Calculated properties

We ran HSE06 on r²SCAN geometries on a Zn atom (bonded to 4 O; 3.65 Å from the defect) at interstitial H (charge -1; as H on metal; nearest metals In at 1.7 Å, Ga at 2.4 Å, In at 2.6 Å, In at 3.1 Å and In at 3.2 Å) in InGaZnO4 in the amorphous state (remark: such values missed their lab check; a learned potential made the glass; usually not the lowest form at this charge) and found that its ⁶⁷Zn NQCC (C_Q) is 20.2 MHz.